Calculated properties

| Formula | Space group | Case | Functional | Remark | Result |
|---|---|---|---|---|---|
| polar orthorhombic hafnium(IV) oxide | Pca21, orthorhombic | defect pair of a N dopant on an O site and a Ta dopant on a Hf site, charge +2, at a 3-fold site of O, C1 symmetry | HSE06 at r²SCAN's lattice | - | length of the defect's N-O bond 1.507 Å |
| Ir(111), with a quarter layer of O in fcc hollows (2×2) | - | N atom (in C3CoNO4; bonded to O and Co, and to Ir of the surface) of reacted Co(CO)3(NO) (split into C2CoNO3 (on Ir) and CO (on Ir and O)), coverage 0.98 per nm² | r²SCAN+rVV10 | other products may be lower | bond distance R(N–O) 1.19 Å; bond distance R(N–Co) 1.76 Å; distance from adsorbate N to the bonded surface Ir atom 1.95 Å; height h above the top non-H atom of the adsorbate-free slab 0.8 Å |